r2SCAN+rVV10 on rev-vdW-DF2 geometries predicts that one Sr atom on free-standing monolayer 1H-TaS2 with one S vacancy in the upper face (remark: this method missed its lab check; noisy, as this method makes the sheet falsely magnetic; a site away from the opening is lower) has a −ΔE_ads at the most stable site, relative to the free atom of 4.76 eV and an energy at the most stable site relative to an adatom on the pristine sheet of 0.24 eV.
RPBE on rev-vdW-DF2 geometries predicts that Pb single atom on pristine 1H-phase TaS2 monolayer, free-standing (remark: the same calculation in r2SCAN+rVV10 missed its lab check) has a −ΔE_ads at the most stable site, relative to the free atom of 3.00 eV and an ETS − E_free atom for penetration through the sheet of 3.48 eV.